Computed values

1. cubic Zr$_2$GeN$_4$ in Fd$\bar{3}$m: DFT-r2SCAN shear modulus G 127 GPa, elastic modulus (E) 319 GPa
2. HgCdI4 in I-4: DFT-r2SCAN calculated band-gap energy 2.22 eV
3. GdTiO3 in Pnma: DFT-r2SCAN volume 11.7 A^3/atom
4. RhIrS3 in R-3, (01-12) surface: r2SCAN+rVV10 surface energy per unit area 1.18 J m⁻²
5. monoclinic Hg-Cd-Zn compound HgCdZn in C2/c: r2SCAN+rVV10 volume 20.4 A^3/atom
6. triclinic Rb$_2$TlP$_7$ (rubidium thallium phosphide) in P1, (011) surface plane: r2SCAN+rVV10 surface energy per unit area 0.29 J m⁻²
7. RbBiS2 in R-3m: DFT-r2SCAN shear modulus G 24 GPa, elastic modulus (E) 61 GPa
8. monoclinic PtCuAs (platinum copper arsenide) in C2/m: DFT-r2SCAN mass per unit volume 11.47 g/cm3, decomposition energy (negative if stable) 301 meV per atom, E$_{coh}$ 4.23 eV per atom, electronic density of states at the Fermi level N(E$_F$) 0.34 per eV per atom
9. GeSi3C4 in P-4m2, carriers: electrons: a model fitted to full electron-phonon transport (PBEsol, on bands fitted to HSE06's, with spin-orbit coupling) highest direction-averaged electron power factor (PF), modelled by a fit to full matrix elements 76 μW/(cm K²)
10. CdZnGa3As3S2 in Cm: DFT-r2SCAN volume 22.6 A^3/atom
11. CaAlSi in Pnma: DFT-r2SCAN total magnetic moment per atom 0.00 Bohr magnetons per atom
12. monoclinic As$_2$TeO$_8$ in Cc: r2SCAN+rVV10 volume 11.9 A^3/atom
13. tetragonal GeSi$_{11}$C$_{12}$ in P$\bar{4}$m2: DFT-r2SCAN mass per unit volume 3.48 g/cm3, decomposition energy (negative if stable) 36 meV per atom, E$_{coh}$ 6.34 eV per atom
14. tetragonal MgHgSn$_2$P$_4$ (magnesium mercury tin phosphide) in I$\bar{4}$: strained cells' stresses (r2SCAN+rVV10) P-wave modulus M as provided to AMSET 107 GPa
15. WFeGe in F-43m: rev-vdW-DF2 formation energy from the elements -0.13 eV per atom
16. Rb16Th8Se25 in P1: r2SCAN+rVV10 formation energy from the elements -1.77 eV per atom
17. antiperovskite Ti$_3$InN, start: r²SCAN: G₀W₀@r2SCAN inelastic lifetime τ of 2 eV electrons in the G0W0 approximation 2.6 fs, single-shot GW inelastic MFP of excited electrons at 2 eV 0.4 nm, inelastic lifetime τ of 2 eV holes in the G0W0 approximation 5.0 fs, G0W0 hole inelastic mean free path at 2 eV 0.9 nm, single-shot GW inelastic MFP of excited electrons at 5 eV 0.4 nm
18. orthorhombic (BF$_3$)(PF$_3$) in P2$_1$2$_1$2$_1$: r2SCAN+rVV10 volume 14.8 A^3/atom
19. hexagonal AuAlO$_2$ (gold aluminum oxide) in P6$_3$/mmc, temperature: 300: Boltzmann equation in PET-MAD, on a structure that the potential relaxed and DFT didn't fractional contribution of the wave-like channel to κ$_{ph}$ at room temperature from the BTE using a machine-learning potential (MLP) 0.42 %, MLIP-BTE ratio of four-phonon to total scattering for heat-conducting modes at room temperature 10.3 %, mean free path above which phonons carry half of the heat at room temperature (Boltzmann transport, machine-learned potential) 73.1 nm, lattice thermal conductivity along the a axis at room temperature from the Boltzmann transport equation with a machine learning interatomic potential 43.58 W/(m·K), lattice contribution to the thermal conductivity along b at room temperature (Boltzmann transport, ML interatomic potential) 43.58 W/(m·K), lattice thermal conductivity along [001] at room temperature obtained by solving the BTE with MLIP force constants 41.88 W/(m·K)
20. rhombohedral Sr$_6$ScAl(BO$_3$)$_6$ in R$\bar{3}$: Boltzmann equation in r2SCAN off-diagonal share of the lattice thermal conductivity at room temperature from r2SCAN Boltzmann transport 14.01 %, max/min LTC anisotropy at room temperature (DFT-r2SCAN + BTE) 1.32, lattice thermal conductivity along the least conductive direction at room temperature (BTE, r2SCAN) 2.63 W/(m·K), mean phonon Γ/ω at room temperature (r2SCAN BTE) 1.99 %, average κ$_L$ (r2SCAN, 300 K) 2.91 W/(m·K)
21. trigonal V$_2$Au$_3$N (vanadium gold nitride) in P$\bar{3}$m1, (0001) surface plane: DFT-PBEsol surface energy per unit area 0.99 J m⁻²
22. tetragonal Cs-Au-Cd compound CsAu$_2$Cd$_2$ in I4/mmm, (001) surface plane: r2SCAN+rVV10 surface energy per unit area 0.52 J m⁻²
23. monoclinic ordered CdSe$_{1.5}$S$_{0.5}$ in Cm, (111) surface plane: r2SCAN+rVV10 surface energy per unit area 0.36 J m⁻²
24. rock-salt AlP in Fm-3m: DFT-r2SCAN volume 16.1 A^3/atom